Calculated properties

Q: What does r2SCAN+rVV10 give for a Cl atom (in ClSi; bonded to Si) of reacted SiCl4 (split into ClSi (on Mo) and 3 × Cl (on Mo)) on clean Mo(110) (coverage 0.89 per nm²) (remark: other products may be lower)?
A: The internuclear distance of the chlorine-silicon bond is 2.06 Å and the height relative to the topmost heavy atom of the surface before adsorption is 3.9 Å.

Task: estimate the r2SCAN+rVV10 result for a Cl atom (bonded to Si and Co of the surface; one of 2 alike) of reacted SOCl2 (split into OS (on Co and Si) and 2 × Cl (on Co and Si)) on CoSi<sub>2</sub>(111) without adsorbates, its outer trilayer consisting of one Co plane between two Si planes (coverage 0.91 per nm²) (remark: other products may be lower).
Answer: chlorine–silicon bond distance to the surface 2.18 Å, chlorine–cobalt bond distance to the surface 2.38 Å and height relative to the topmost heavy atom of the surface before adsorption 1.7 Å

Task: estimate the r2SCAN+rVV10 result for a Cl atom (in Cl2Si; bonded to Si; one of 2 alike) of reacted SiCl2 (turned into Cl2HOSi (with OH from the slab, on Si)) on α-cristobalite SiO2(101) with 4.9 single silanols per nm² (coverage 0.61 per nm²) (remark: other products may be lower).
Answer: internuclear distance of the chlorine-silicon bond 2.04 Å and height relative to the topmost heavy atom of the surface before adsorption 1.7 Å

Q: What does r2SCAN+rVV10 give for a surface Cl atom (bonded to Si; 1.1 Å below the adsorbate-free surface's top heavy atom) beside intact adsorbed imidazole on Si(100)-(2×1) with two Cl atoms per dimer, one at each end (coverage 0.85 per nm²) (remark: a bond of the surface opens)?
A: The internuclear distance of the chlorine-silicon bond is 2.52 Å.